DFT results

Within LAK with a full core hole on r2SCAN geometries, an O atom (neighbours Ga at 1.80 Å (which has 4 O), Zn at 1.90 Å (4 O), Zn at 2.01 Å (4 O); 1.72 Å from the defect) at an O vacancy (charge +2; the missing O was bonded to 1 In, 1 Ga and 1 Zn; nearest metals Zn at 1.7 Å, In at 2.3 Å, Ga at 2.3 Å, Ga at 3.3 Å and Zn at 3.5 Å) in low-density a-InGaZnO4 (ρ = 4.75 g/cm³) (1 eV broadening, energy scale calibrated to ZnO's measured peak) (remark: such values missed their lab check; a learned potential made the glass) is found to have an E_onset (O K-edge, σ = 0.25 Mb) of 531.71 eV, an O K-edge XAS centroid (528–548 eV) of 538.44 eV, an energy position of peak 1 of 2 in the O K-edge X-ray absorption near-edge structure of 534.6 eV and an O K-edge photoabsorption peak location (no. 2 of 2) of 546.0 eV.